First-principles data

trigonal GaSi2Se (P3m1) was studied in r2SCAN+rVV10, where its shear elastic modulus equals 29 GPa and its Young's modulus equals 71 GPa.